Computed values

ordered Si0.75Ge0.25O2 [C2, monoclinic]
functional: revPBE
remark: doubtful: it includes the strain energy of another functional's geometry
mixing enthalpy with respect to P41212 SiO2 and P41212 GeO2: 7.618 meV atom⁻¹